Calculated properties

Q: What does DFT-PBE give for Pb₂SnTiO₆ (space group No. 25) ([100]–[010] shear strain: +2.25%)?
A: The m_e* is 0.82 m_e.